Formula; Space group; Case; Functional; Volume [Å³ per atom]
ZnLa4; No. 139; -; vdW-DF3-opt1; 31
Ag4CaSb2; No. 166; -; DFT-r2SCAN; 22
Rh5Ta3; No. 38; -; HSE12; 15
Ag2RhMg3; No. 123; -; DFT-r2SCAN; 17
ZnLuAg; No. 189; -; DFT-PBEsol; 19
F (elemental fluorine); No. 87; at 2 GPa; PBEsol+D3(BJ); 12
AgCuSb; F-43m; -; DFT-r2SCAN; 19
ordered In0.4Al0.6As; No. 119; at 4 GPa; DFT-r2SCAN; 24
Al3Ni5; No. 229; -; r²SCAN+rVV10; 11
W2Co3Al; Cmmm; -2.4% biaxial strain in the (001) plane; DFT-HSE06; 12
InAg2; No. 59; -; DFT (LDA); 18
InAl5P6; C222; -; optPBE-vdW; 22